DFT results

amorphous Al2O3 with 7.2 OH per 100 Å² of surface, reaction [C2H3O2]* + Ru(tmm)(CO)3 → [C2H3O2]Ru(tmm)(CO)2* + CO (Ru(tmm)(CO)3 = tricarbonyl(trimethylenemethane)ruthenium) at a full inhibitor layer of acetic acid (bound by AcOH + OH* → C2H3O2* + H2O; 5.4 per nm²), less one molecule per cell,, 1.11 nm² cell, gas at 10 Pa by transition-state theory on rev-vdW-DF2//r²SCAN+rVV10 (remark: not checked against measurements; an unconfirmed saddle; one patch of a glass that a learned potential made; the reference layer relaxed to a lower form; the slab has a lower form; with estimated vibrations) -> log10 of the net rate per site in s⁻¹, ignoring competing reactions (150 °C) -18.6, log10 of the net rate per site in s⁻¹, ignoring competing reactions (250 °C) -15.3, log10 of the net rate per site in s⁻¹, ignoring competing reactions (350 °C) -13.1
amorphous HfO2 with 6.7 OH per nm², reaction O-H* + HfCpCl3 → O-Hf(C5H5)Cl2* + HCl (HfCpCl3 = trichloro(cyclopentadienyl)hafnium), 1.19 nm² cell, gas at 10 Pa by transition-state theory on ωB97M-V//r²SCAN+rVV10 (remark: r2SCAN+rVV10 missed its lab check on sticking probabilities; from a constrained structure, not a true saddle; one patch of a glass that a learned potential made; with estimated vibrations) -> log10 of the net rate per site in s⁻¹, ignoring competing reactions (150 °C) -3.3, log10 of the net rate per site in s⁻¹, ignoring competing reactions (250 °C) -0.3, log10 of the net rate per site in s⁻¹, ignoring competing reactions (350 °C) 1.8, log10 of the net rate per site in s⁻¹, ignoring competing reactions (450 °C) 3.2
amorphous SiO2 with 4.1 OH per nm², reaction MeSH → SMe* + H* (by S-H scission, opening one of the surface's Si-O bonds; MeSH = methanethiol), 1.45 nm² cell, gas at 10 Pa by transition-state theory on optB88-vdW//r²SCAN+rVV10 (remark: r2SCAN+rVV10 missed its lab check on sticking probabilities; a lower path may exist; one patch of a glass that a learned potential made; the product can fall back, so it assumes a further step that takes 1 s; the slab has a lower form; with estimated vibrations) -> log10 of the net rate per site in s⁻¹, ignoring competing reactions (150 °C) -14.2, log10 of the net rate per site in s⁻¹, ignoring competing reactions (250 °C) -14.0, log10 of the net rate per site in s⁻¹, ignoring competing reactions (350 °C) -13.8, log10 of the net rate per site in s⁻¹, ignoring competing reactions (450 °C) -13.7
bare Ru(0001) surface, reaction RuO4 → RuO3* + O* at a full inhibitor layer of pyridine (bound by pyridine → pyridine*; 2.5 per nm²), 1.57 nm² cell, gas at 10 Pa by transition-state theory on optB88-vdW//r²SCAN+rVV10 (remark: not checked against measurements; an unconfirmed saddle; its electronic state is in doubt; other bonds change too; with estimated vibrations) -> log10 of the net rate per site in s⁻¹, ignoring competing reactions (150 °C) 4.3, log10 of the net rate per site in s⁻¹, ignoring competing reactions (250 °C) 4.3, log10 of the net rate per site in s⁻¹, ignoring competing reactions (350 °C) 4.2
amorphous Si3N4 surface with 4.3 NH2 nm⁻² and 4.3 NH nm⁻², reaction [C2H3O2]* + Hf(NMe2)4 → NMe2* + [C2H3O2]Hf(NMe2)3 (Hf(NMe2)4 = tetrakis(dimethylamido)hafnium) at a full inhibitor layer of acetic acid (bound by AcOH + NH2* → C2H3O2* + NH3; 4.3 per nm²), 1.16 nm² cell, gas at 10 Pa by transition-state theory on ωB97M-V//r²SCAN+rVV10 (remark: not checked against measurements; an unconfirmed saddle; its edge-sharing tetrahedra may be unusually reactive; one patch of a glass that a learned potential made; the slab has a lower form; with estimated vibrations) -> log10 of the net rate per site in s⁻¹, ignoring competing reactions (150 °C) -15.3, log10 of the net rate per site in s⁻¹, ignoring competing reactions (250 °C) -13.6, log10 of the net rate per site in s⁻¹, ignoring competing reactions (350 °C) -12.4
clean TiN (100) facet, reaction pyrrole → NC4H4* + H* (by N-H scission, with the H going to the surface's N), 1.16 nm² cell, gas at 10 Pa by transition-state theory on rev-vdW-DF2//r²SCAN+rVV10 (remark: this method missed its lab check on sticking probabilities; the product can fall back, so it assumes a further step that takes 1 s) -> log10 of the net rate per site in s⁻¹, ignoring competing reactions (150 °C) -8.7, log10 of the net rate per site in s⁻¹, ignoring competing reactions (250 °C) -9.4, log10 of the net rate per site in s⁻¹, ignoring competing reactions (350 °C) -9.9, log10 of the net rate per site in s⁻¹, ignoring competing reactions (450 °C) -10.2
bare W(110) surface, reaction Hf(NMe2)4 → C8H23HfN4* + H* (by C-H scission; Hf(NMe2)4 = tetrakis(dimethylamido)hafnium) at a full inhibitor layer of 1,3-dimethylimidazol-2-ylidene (bound by IMe → C5H7N2* + ½ H2; 3.4 per nm²), 1.48 nm² cell, gas at 10 Pa by transition-state theory on rev-vdW-DF2//r²SCAN+rVV10 (remark: not checked against measurements; assumes that the H is carried off; with estimated vibrations) -> log10 of the net rate per site in s⁻¹, ignoring competing reactions (150 °C) -18.5, log10 of the net rate per site in s⁻¹, ignoring competing reactions (250 °C) -16.2, log10 of the net rate per site in s⁻¹, ignoring competing reactions (350 °C) -14.7
amorphous TiO2 with 4.1 OH per 100 Å² of surface, reaction [C5H7O2]* + HfCl4 → Cl* + [C5H7O2]HfCl3* at a full inhibitor layer of acetylacetone (enol) (bound by Hacac + OH* → C5H7O2* + H2O; 2.0 per nm²), less one molecule per cell,, 1.46 nm² cell, gas at 10 Pa by transition-state theory on ωB97M-V//r²SCAN+rVV10 (remark: not checked against measurements; from a constrained structure, not a true saddle; one patch of a glass that a learned potential made; the product can fall back, so it assumes a further step that takes 1 s; with estimated vibrations) -> log10 of the net rate per site in s⁻¹, ignoring competing reactions (150 °C) -6.0, log10 of the net rate per site in s⁻¹, ignoring competing reactions (250 °C) -4.8, log10 of the net rate per site in s⁻¹, ignoring competing reactions (350 °C) -4.1